Simulation summary

N2H4 adsorbed on Ru(0001) precovered with 2.0 CH2CHCHCH2 per nm², 1.02 nm² cell by r2SCAN+rVV10//rev-vdW-DF2 (remark: the same calculation in rev-vdW-DF2 missed its lab check on clean surfaces) => energy of adsorption (negative = exothermic) -1.30 eV, E_ads − E_ads(clean surface), positive if weaker 0.62 eV
hexafluorobutadiene adsorbed on bare monoclinic HfO2(001), coverage 0.95 per nm², intact by r2SCAN+rVV10 (remark: not checked against measurements; the surface is metastable, as it has a lower form; at best metastable, as a reacted form is lower in r2SCAN+rVV10; a bond of the surface opens) => adsorption energy, defined as E(adsorbate/surface) − E(surface) − E(free adsorbate) -2.45 eV
CoCp2 adsorbed on Si(100)-(2×1), with one NH2 and one H on each dimer, and every NH2 on the same side of the row, coverage 0.85 per nm², intact by ωB97M-V//r2SCAN+rVV10 (remark: not checked against measurements) => adsorption energy, defined as E(adsorbate/surface) − E(surface) − E(free adsorbate) -0.70 eV
SiH3Cl at Si-terminated WSi2(112) (tetragonal polymorph) precovered by 4.8 CH3 per nm², 1.24 nm² cell by rev-vdW-DF2 (remark: this method missed its lab check on clean surfaces) => energy of adsorption (negative = exothermic) -0.23 eV, E_ads − E_ads(clean surface), positive if weaker 0.11 eV